Simulation summary

We ran DFT (PBEsol) on the (100) facet of Bi₃Sb₂Te₂ (C2/m) (7.2-Å-thick slab) and found that its average DOS within approximately ±0.2 eV of the Fermi level is 0.564 states/eV per atom.
We ran DFT (PBEsol) on BiF₆Mo (R3̄) and found that its maximum site-projected spin moment is 1.903 Bohr magnetons.
We ran r2SCAN meta-GGA on the (101̄0) facet of AsRhZr (P6̄2m) (11.5-Å-thick slab) (remark: doubtful: the cell's symmetry or starting geometry may have kept it from a lower structure) and found that its average DOS within approximately ±0.2 eV of the Fermi level is 0.613 states/eV per atom.
When a Zr-on-Y substitution (ZrY) (7-fold site) in Ir₂PdY₄ (R3̄m) (on 1 of 16 sublattice sites) is calculated with r2SCAN meta-GGA, the a-axis length is 4.816 Å, the c-axis length is 23.65 Å, the mean distance between the dopant and its 7 nearest neighbours is 2.858 Å and the relative variation of the volume per atom is -0.765 %.
When double perovskite La₂MgO₆Pt is calculated with MACE-MPA-0 (machine-learned potential), the ΔHf is -2.65 eV per atom.
When Si substituting for Ge in FrAlGe (P4/nmm) (1 in 8) is calculated with r2SCAN-L (remark: doubtful: it includes the strain energy of another functional's geometry), the ΔE_sub is 0.35 eV.
When the (100) surface of Co2PtSi2 (P4/mbm) (9.9 Å film) is calculated with HSE06 hybrid DFT (remark: doubtful: it includes the strain energy of another functional's geometry), the specific surface energy is 1.01 J/m².
We ran MACE-MPA-0 (machine-learned potential) on Co₃NiV₂ (C2) and found that its cell volume per atom is 11.3 Å³ per atom.
We ran HSE06+D3 on a sheet of HfSn2Se6 (P-31m) (1 layer) and found that its average nearest-neighbor distance is 2.694 Å, its thickness d from the bottommost to the topmost atom is 3.129 Å and its a-axis length is 6.590 Å.
When ordered Ta₂W₀.₅Mo₀.₅ (P4/mmm) is calculated with DFT (PBEsol), the elastic stiffness coefficient c33 is 340.0 GPa, the elastic stiffness coefficient c44 is 46.90 GPa, the νH is 0.381, the longitudinal acoustic velocity (polycrystalline average) is 4.358 km/s, the aggregate shear-wave velocity VS is 1.911 km/s and the Debye temperature from elastic wave velocities is 250.6 K.
We ran HSE06 hybrid DFT on the (110) surface of ScHfIrPd (F-43m) (9.2 Å film) (remark: doubtful: it includes the strain energy of another functional's geometry) and found that its specific surface energy is 1.48 J/m².
When As₄CaMg₅ (P3̄m1) is calculated with PET-OMAD-S (machine-learned potential), the shear modulus (VRH average) is 29.28 GPa, the Young's modulus (Voigt–Reuss–Hill average) is 73.95 GPa, the elastic stiffness coefficient c11 is 97.76 GPa, the elastic stiffness coefficient c12 is 41.99 GPa, the elastic stiffness coefficient c13 is 27.34 GPa and the elastic stiffness coefficient c33 is 83.36 GPa.
We ran PET-OMat-S (machine-learned potential) on the (100) facet of HfMn₄P₂ (P4₂/mnm) (10.1-Å-thick slab) and found that its specific surface energy is 2.32 J/m².
We ran TM on the (100) surface of CaNi4Ge6 (I-42m) (9.4 Å film) (remark: doubtful: it includes the strain energy of another functional's geometry) and found that its specific surface energy is 1.44 J/m².
When a neutral missing Nb atom (VNb) (site 1 of 4) in N₇Nb₄Zr₃ (Cm) (42-atom simulation cell, with respect to the elemental phases) is calculated with vdW-DF3-opt2 (remark: doubtful: it includes the strain energy of another functional's geometry), the E_form is 1.15 eV.
When the (010) facet of AsPVW (Pmn2₁) (17.1-Å-thick slab) is calculated with r2SCAN+D3(BJ)-ATM, the specific surface energy is 2.40 J/m².
We ran DFT (PBEsol) on the (010) facet of GaLa₃Si (P2₁/m) (9.7-Å-thick slab) and found that its average nearest-neighbor distance is 2.827 Å, its z_max − z_min of the slab's atomic positions is 7.450 Å and its minimum nearest-neighbour distance is 2.477 Å.
When the (100) facet of GaInSrZn₂ (I4mm) (6.6-Å-thick slab) is calculated with BEEF-vdW, the computed Eg is 0.00 eV.
We ran PBEsol+D3 on a Sb-on-Cd substitution (SbCd) in CdCu₂S₄Si (Pmn2₁) (on 1 of 4 sublattice sites) (remark: doubtful: it includes the strain energy of another functional's geometry) and found that its ΔE_sub is 2.47 eV.
We ran HSE06 hybrid DFT on Au3Ag3In2 (Pmmm) and found that its cell volume per atom is 18.6 Å³ per atom.
When the (100) facet of Mo₃Ta₄ (C2/m) (5.1-Å-thick slab) is calculated with r2SCAN meta-GGA, the electron work function is 4.23 eV.
When OSc₃Sn (Pm3̄m) is calculated with r2SCAN+D3(BJ)-ATM, the average DOS within approximately ±0.4 eV of the Fermi level is 0.917 states/eV per atom.
We ran sX-LDA on the (010) surface of Mg2Cd2S3Se (Cm) (4.1 Å film) and found that its VBM depth below vacuum is 6.96 eV.
We ran DFT (PBEsol) on the (001) surface of LaAlGe2 (Cmcm) (11.8 Å film) and found that its average DOS within approximately ±0.2 eV of the Fermi level is 0.448 states/eV per atom.